Computed values

## GeSi2O6 (C222), +1% uniaxial strain along [001]
r2SCAN results
computed E_g^dir: 5.376 eV